Simulation summary

Within r2SCAN, a (100)-oriented CaYSe2F surface (P4/nmm) (5.9 Å film) (remark: doubtful: the cell's symmetry or starting geometry may have kept it from a lower structure) is found to have a surface energy of 0.92 J m⁻².

Within TM, a (110)-oriented MoRh2Zn surface (P4/mmm) (3.9 Å film) (remark: doubtful: it includes the strain energy of another functional's geometry) is found to have a surface energy of 2.82 J m⁻².

Within r2SCAN, a (11-20)-oriented CoCuO3 surface (R-3) (7.2 Å film) (remark: doubtful: the cell isn't fully relaxed) is found to have a surface energy of 1.09 J m⁻².

Within LDA, the (110) surface of U2PtC2 (I4/mmm) (4.9 Å film) is found to have a surface energy of 1.76 J m⁻².